orthorhombic RbGeB<sub>3</sub>O<sub>7</sub> (space group Pna2<sub>1</sub>) by r²SCAN => total magnetic moment per atom 0.00 μB/atom
spinel zinc indate (space group Fd-3m) by r²SCAN => atomic volume 12.7 Å³/atom